First-principles data

amorphous Ga-Zn mixed oxide with a molar Ga-to-Zn ratio of 2:1, O atom (bonded to 2 Ga and 1 Zn; 3.07 Å from the defect) at an O vacancy holding one H (charge +1; as H on metal; the missing O was bonded to 3 Ga; nearest metals Ga at 1.6 Å, Ga at 2.2 Å, Ga at 2.7 Å, Zn at 3.2 Å and Ga at 3.5 Å) / r2SCAN meta-GGA (remark: not checked against measurements; a learned potential made the glass; without the cell's charged background, about 0.2 eV higher per unit of positive charge; with the core hole its sign may differ) / ΔE_B(O 1s, initial state) with respect to the pristine-film O average: 0.13 eV / initial-state O 1s core-level binding energy shift relative to the same atom in the defect-free structure: 0.02 eV